DFT results

| compound | symmetry | case | method | result |
|---|---|---|---|---|
| LiNbO3-type lithium tantalate | - | Ca(Li) center | DFT-r2SCAN | distance between Ca and its nearest neighbor O in the +1 charge state 2.19 angstrom; Ca displacement from the ideal lattice site, charge state +1 0.29 angstrom |
| Aurivillius-phase SrBi2Ta2O9 | Cmc21 | Ca on Bi's site | DFT-r2SCAN | distance between Ca and its nearest neighbor O in the +1 charge state 2.27 angstrom; Ca displacement from the ideal lattice site, charge state +1 0.48 angstrom; distance between Ca and its nearest neighbor O in the -1 charge state 2.32 angstrom; Ca displacement from the ideal lattice site, charge state -1 0.01 angstrom |